formula & space group & method & result \\
\hline
TiAl3Mg2S8 & R-3m & DFT (r2SCAN) & rms displacement along one axis at 298 K (Mg) 0.096 Å; rms displacement along one axis at 298 K (Al) 0.095 Å; rms displacement along one axis at 298 K (Ti) 0.092 Å; rms displacement along one axis at 298 K (S) 0.090 Å \\
YAg2ScO4 & P-3m1 & DFT (r2SCAN) & rms displacement along one axis at 298 K (Ag) 0.128 Å; rms displacement along one axis at 298 K (Y) 0.092 Å; rms displacement along one axis at 298 K (Sc) 0.080 Å; rms displacement along one axis at 298 K (O) 0.087 Å \\
cubic Sc2O3 & Ia-3 & DFT (r2SCAN) & rms displacement along one axis at 298 K (Sc) 0.061 Å; rms displacement along one axis at 298 K (O) 0.069 Å \\
β-strontium monouranate & - & DFT (r2SCAN) & rms displacement along one axis at 298 K (Sr) 0.100 Å; rms displacement along one axis at 298 K (U) 0.067 Å; rms displacement along one axis at 298 K (O) 0.111 Å \\
Mg5B3O9F & Pnma & DFT (r2SCAN) & rms displacement along one axis at 298 K (Mg) 0.070 Å; rms displacement along one axis at 298 K (B) 0.066 Å; rms displacement along one axis at 298 K (O) 0.071 Å; rms displacement along one axis at 298 K (F) 0.083 Å \\
MnBiSbO6 & P-31c & r2SCAN+U & rms displacement along one axis at 298 K (Bi) 0.077 Å; rms displacement along one axis at 298 K (Mn) 0.061 Å; rms displacement along one axis at 298 K (Sb) 0.060 Å; rms displacement along one axis at 298 K (O) 0.082 Å \\
MgAl2Te4 & I-42m & r2SCAN+rVV10 & rms displacement along one axis at 298 K (Mg) 0.131 Å; rms displacement along one axis at 298 K (Al) 0.117 Å; rms displacement along one axis at 298 K (Te) 0.116 Å \\
ZnRb2Cs2As2 & R-3m & r2SCAN+rVV10 & rms displacement along one axis at 298 K (Cs) 0.184 Å; rms displacement along one axis at 298 K (Rb) 0.204 Å; rms displacement along one axis at 298 K (Zn) 0.156 Å; rms displacement along one axis at 298 K (As) 0.175 Å \\
Zr4N & Cmce & DFT (r2SCAN) & rms displacement along one axis at 298 K (Zr) 0.069 Å; rms displacement along one axis at 298 K (N) 0.070 Å \\
MnCo2Se4 & Fd-3m & DFT (r2SCAN) & rms displacement along one axis at 298 K (Co) 0.072 Å; rms displacement along one axis at 298 K (Mn) 0.088 Å; rms displacement along one axis at 298 K (Se) 0.079 Å \\
molybdenum hemicarbide & P-31m & DFT (r2SCAN) & rms displacement along one axis at 298 K (Mo) 0.059 Å; rms displacement along one axis at 298 K (C) 0.063 Å \\
Li2CaSiO4 & I-42m & DFT (r2SCAN) & rms displacement along one axis at 298 K (Li) 0.100 Å; rms displacement along one axis at 298 K (Ca) 0.084 Å; rms displacement along one axis at 298 K (Si) 0.063 Å; rms displacement along one axis at 298 K (O) 0.083 Å \\
braunite Mn7SiO12 & - & r2SCAN+U & rms displacement along one axis at 298 K (Mn) 0.070 Å; rms displacement along one axis at 298 K (Si) 0.059 Å; rms displacement along one axis at 298 K (O) 0.078 Å \\
TiAg2SrF8 & P2/m & DFT (r2SCAN) & rms displacement along one axis at 298 K (Ag) 0.155 Å; rms displacement along one axis at 298 K (Sr) 0.133 Å; rms displacement along one axis at 298 K (Ti) 0.109 Å; rms displacement along one axis at 298 K (F) 0.151 Å \\
Ga5W2 & P4/mbm & DFT (r2SCAN) & rms displacement along one axis at 298 K (W) 0.061 Å; rms displacement along one axis at 298 K (Ga) 0.087 Å \\
RbTbSe2 & R-3m & r2SCAN+rVV10 & rms displacement along one axis at 298 K (Rb) 0.127 Å; rms displacement along one axis at 298 K (Tb) 0.092 Å; rms displacement along one axis at 298 K (Se) 0.096 Å \\